Computed values

According to HSE, Al1 As1 S3 Zn3 (Pmn2₁) has a computed band gap of 2.86 eV.